crystal  symmetry  method  remark  result
orthorhombic Y3Ir3Al  Cmcm, No. 63  r2SCAN  -  width of hyperbolic range 0.00 eV; mean interband ε2 from 800 to 2500 nm 38
hexagonal YCuP  P-6m2, No. 187  r2SCAN  -  field gradient Vzz (Y) 2.68 ×10²¹ V/m²; field gradient's asymmetry (Y) 0.00; field gradient Vzz (Cu) 1.82 ×10²¹ V/m²; field gradient's asymmetry (Cu) 0.00; quadrupole coupling size (Cu) 9.71 MHz; highest NQR line (Cu) 4.85 MHz
monoclinic BaSnTe3  C2/m, No. 12  r2SCAN+rVV10  -  electron mass (at 10° from [101]) 0.13 m_e; electron mass (along b) 0.40 m_e; electron mass (at 30° from c) 0.49 m_e
monoclinic K3PmDy2S6  C2/m, No. 12  r2SCAN+rVV10 shifted to the HSE06 gap  4f levels left out  onset of direct absorption at 1 per μm 3.80 eV; calculated onset above band gap 0.62 eV; onset of direct absorption at 10 per μm 3.91 eV; direct absorption at 589 nm 0.00 per μm; efficiency of an ideal solar cell 0.5 μm thick by direct absorption 0.3 %
NbW4Mo  C2/m  r2SCAN  -  colour CIELAB (L*) 80; colour CIELAB (a*) 1; colour CIELAB (b*) 2; colour CIELAB (C*) 3
monoclinic Ni2InSeS2  Cc, No. 9  r2SCAN  -  energy above hull 88 meV/atom; cohesive energy 3.83 eV/atom; density 5.13 g/cm³
CsKCd2P2  P-3m1  r2SCAN+rVV10  -  electron density of states mass 0.12 m_e; effective density of conduction states at 300 K 1e+18 per cm³; distance to the next conduction band 0.52 eV; hole mass 0.41 m_e; hole density of states mass 1.1 m_e; effective density of valence states at 300 K 2.8e+19 per cm³
Pd8Si2S  C2/m  r2SCAN  -  resistivity times mean free path along worst axis 26.8 ×10⁻¹⁶ Ω m²